At the PET-OMAD-S (machine-learned potential) level, TaIrRhAl [I-4m2] shows a formation energy per atom of -0.75 eV/atom.